r2SCAN on HSE06 geometries predicts that Hg on Hf's site in monoclinic HfO2 (P21/c) (charge -1, spin 1/2, about C1 symmetry, nucleus: Hf with 7 O at 2.01 to 2.32 Å, 4.65 Å from the atom with the most spin) (remark: the isotropic part lacks core polarization) has a Hf-177 isotropic HFCC of 12.3 MHz and a ¹⁷⁷Hf anisotropic hyperfine parameter b (A∥ = a + 2b) of 2.31 MHz.

RPBE//rev-vdW-DF2 predicts that the reaction TiCpCl3* → Ti(cyclo[CCHCHCHCH])Cl3* + H* on Al-terminated γ-TiAl(110) precovered with 3.7 CH3CH(CH2)CH3 per nm² (1.37 nm² cell) (remark: the surface itself rearranges; may include the slab's own magnetism; the layer rearranges into a higher form than its reference, and a lower one may exist; may include a further rebuilding of the surface; the reactant is unbound in this method, so this means little) has an E_a from the adsorbed reactant of 3.76 eV.

r2SCAN gives a Mo_Ga center in gallium monophosphide (GaP) (in its lowest form at each charge) (remark: not checked against measurements) a ΔV_rel (q = +1, E_F = E_V) of 4.7 Å³, a relaxation volume (charge state +1, electron reservoir at the CBM) of 1.6 Å³, a strain derivative of the defect formation energy, dE_f/dε, for biaxial tension in the (001) plane, q = +1, E_F at the VBM of -29 meV/% and a ∂E_form/∂ε for [110] uniaxial loading with free lateral relaxation, tensile strain positive, charge +1, Fermi energy at the VBM of -14 meV/%.

r2SCAN predicts that a Ga atom (bonded to 4 O; 2.55 Å from the defect) at an O vacancy (charge +2; the missing O was bonded to 2 In and 1 Ga; nearest metals In at 1.6 Å, Ga at 2.6 Å, In at 2.6 Å, Ga at 3.1 Å and Ga at 3.6 Å) in a-In-Ga-O (cation ratio In:Ga = 1:2) (remark: not checked against measurements; a learned potential made the glass; includes a lasting rearrangement of the glass; without the cell's charged background, about 0.2 eV higher per unit of positive charge; with the core hole its sign may differ) has a ΔE_B(Ga 1s, initial state) with respect to the pristine-film Ga average of 0.02 eV and an initial-state Ga 1s core-level shift (CLS) from the same atom's binding energy in the pristine structure of 0.29 eV.

HSE06-D3(BJ)//r2SCAN+rVV10 with a ωB97M-V cluster correction predicts that the reaction Si-H* + Si(NMe2)4 → Si-Si(NMe2)3* + HNMe2 (ligand exchange on a hydrogen-ended surface) on Si(100)-(2×1), with one H on each dimer atom (1.18 nm² cell) (remark: not checked against measurements; a higher saddle may lie on the way; the saddle covers only part of the step) has a barrier height ΔE‡ referenced to the adsorbed reactant state of 1.94 eV, a saddle-point energy relative to the reactant asymptote of 1.27 eV, an E(TS) − E(adsorbed products) of 1.60 eV and an overall barrier for reaction and desorption, taken as the largest uphill energy difference from any earlier to any later state of 1.94 eV.

HSE06 gives the nitrogen vacancy with an added hydrogen atom near the interface of Al2O3 deposited on GaN(0001) (1.5 Å into the GaN from interface 1, the Ga face, (0001), of GaN against Al2O3) (remark: one site in one model; the passivant doesn't stay bonded at the defect; its depth differs with its charge) a total spin magnetization in charge state +4 of 0.00 μ_B, a distance from the H atom to its nearest bonded neighbor, O, in the +4 charge state of 0.982 Å and an intrinsic atomic orbital charge, H atom, q = +4 of 0.38 e.

transition-state theory on RPBE//r2SCAN+rVV10 gives the reaction NH2* + H2O2 → OOH* + NH3 (surface group's replacement) on amorphous Si3N4 with 4.3 NH2 and 4.3 NH per nm² (1.16 nm² cell) (remark: not checked against measurements; its edge-sharing tetrahedra may be unusually reactive; one patch of a glass that a learned potential made) a log10 surface reaction rate constant (s⁻¹, from the adsorbed state, 400 °C) of 2.6.

DD-RSH-CAM predicts that an Ag_Si center in silicon carbodiimide nitride (Si2CN4) (Aea2) has a nearest-neighbour distance d_NN of Ag (neighbour: N), charge -1 of 2.05 Å, a silver displacement from the lattice site in the -1 charge state of 0.70 Å, a nearest-neighbour distance d_NN of Ag (neighbour: N), charge -2 of 2.03 Å, a silver displacement from the lattice site in the -2 charge state of 0.62 Å, a nearest-neighbour distance d_NN of Ag (neighbour: N), charge -3 of 2.20 Å and a silver displacement from the lattice site in the -3 charge state of 0.75 Å.